Calculations on an O atom (bonded to 1 Ga and 3 Zn at 1.86 to 2.06 Å) in amorphous mixed oxide of indium, gallium and zinc in the atomic proportions 1:1:4 (defect-free, quenched sample 4) with HSE06 on r2SCAN geometries (remark: such values missed their lab check; a learned potential made the glass) yield a ¹⁷O quadrupole coupling constant (C_Q) of -2.63 MHz. Calculations on O vacancy in amorphous In–Ga–Zn–O with a cation ratio In:Ga:Zn of 1:2:1 with HSE06 (relaxed in HSE06) (remark: a learned potential made the glass; not checked against measurements) yield a site-to-site standard deviation of the minimum single-hop vacancy migration barrier, q = +2 of 0.38 eV. Calculations on Ru at the Σ9 (221)[1-10] symmetric tilt grain boundary in fcc Cu (substituting for Cu, 1.3 solute atoms per nm²) with LAK + Landauer transport (remark: the same calculation in r2SCAN missed its lab check on pure metals' clean boundaries; the solute hardly binds there; the solute's site lies off the boundary plane; may not be converged) yield an increase in resistance-area product over the clean boundary of 0.17 fΩ m², an AR of 0.425 fΩ m², an electron reflection coefficient R (mean) of 32.6 % and a Landauer conductance per unit area of 0.7668 ×10¹⁵ S/m². Calculations on the gas-phase dissociative ionization e⁻ + SiH2F2 → SiH2F + F⁺ + 2 e⁻ with PBE0-D3(BJ)//ωB97X-D3(BJ) (remark: not checked against measurements) yield a 0 K thermochemical threshold energy of 23.97 eV.